Simulation summary

- Dy2OS2 in P2_1/c, oxygen-on-sulfur antisite (O_{S}), Wyck. 4e, frac. coords [0.18, 0.63, 0.58]: r2SCAN with HSE06 band edges number of unpaired spins in charge state +1 1, number of unpaired spins in charge state 0 0.00